Simulation summary

| Formula | Case | Theory | Remark | Result |
|---|---|---|---|---|
| amorphous oxide of In and Zn in the atomic ratio 1:2 | Zn atom (bonded to 4 O; 3.38 Å from the defect) at interstitial H (charge -1; as a hydroxyl; nearest metals Zn at 2.5 Å, Zn at 2.7 Å, In at 2.8 Å, Zn at 2.8 Å and In at 3.1 Å) | HSE06 on r²SCAN geometries | such values missed their lab check; a learned potential made the glass; it may ionize in a larger cell; metals trap two of the electrons, and in HSE06 such forms are almost never as stable as charge +1; includes a lasting rearrangement of the glass | ⁶⁷Zn quadrupolar coupling constant C_Q 28.5 MHz |
| cleavage of the Si–Si bond in the Si cluster model SiH(SiH$_3$)$_2$-SiH$_3$ by aqueous HF$_2$⁻ | 1 extra explicit H2O, 1 M etchant, associative mechanism | DLPNO-CCSD(T)/CBS//B3LYP-D4 plus ωB97M-V/SMD solvation | this method missed its lab check; in ωB97M-V/SMD it lies below a neighboring minimum, so is no barrier from that side; with so few waters the separated reactants lie too high, so the etchant seems too reactive | free energy of the H-transfer transition state TS3 relative to the isolated reactants at 25 °C 110.5 kJ/mol |